Calculated properties

substitutional Au at the Σ5(210)[001] symmetric tilt grain boundary in fcc Cu, one gold atom for every 0.14 nm² of grain boundary, elongated normal to it at 0 K with transverse dimensions constrained, 30-site bicrystal of least width 3.6 Å, boundaries separated by 12 Å, strain based on the clean bicrystal's length, positive values tensile / r2SCAN / normal stress σ at a strain of 0% -5.3 GPa / normal stress σ at a strain of 3% 1.0 GPa / normal stress σ at a strain of 6% 6.2 GPa / normal stress σ at a strain of 9% 10.3 GPa / normal stress σ at a strain of 12% 13.7 GPa / normal stress σ at a strain of 15% 16.3 GPa